DFT results

According to DFT (PBEsol), NaV2O5 [P21/m] has a G of 23 GPa and a Young's modulus E of 57 GPa.

According to DFT (r2SCAN), CsP2RbSn2 [P3m1] has a G of 19 GPa and a Young's modulus E of 47 GPa.

According to r2SCAN+D4, Bi4Se2S [R-3m] has a G of 17 GPa and a Young's modulus E of 44 GPa.

At the DFT (PBEsol) level, BaMgSn [P4/nmm] shows a G of 21 GPa and a Young's modulus E of 53 GPa.

According to r2SCAN+rVV10, Ag4Ba3Bi4 [Immm] has a G of 27 GPa and a Young's modulus E of 69 GPa.

At the r2SCAN+rVV10 level, B3AsO6 [P212121] shows a G of 16 GPa and a Young's modulus E of 37 GPa.

According to DFT (PBEsol), YRu5Al7 [Imm2] has a G of 69 GPa and a Young's modulus E of 181 GPa.

At the r2SCAN+rVV10 level, Ge4Re3Te3 [Im-3m] shows a G of 107 GPa and a Young's modulus E of 257 GPa.

At the DFT (r2SCAN) level, grossular garnet Al2Ca3O12Si3 shows a G of 109 GPa and a Young's modulus E of 269 GPa. Measurements on it find a shear modulus of 106.9 GPa (grossular garnet, 300 K, isotropic average).

According to DFT (r2SCAN), N2Zr5 [C2/c] has a G of 74 GPa and a Young's modulus E of 192 GPa.

According to DFT (r2SCAN), Ca2N3Pa [Cmcm] has a G of 26 GPa and a Young's modulus E of 70 GPa.

According to DFT (r2SCAN), Ti5Os8Ge3 [Pm-3m] has a G of 144 GPa and a Young's modulus E of 367 GPa.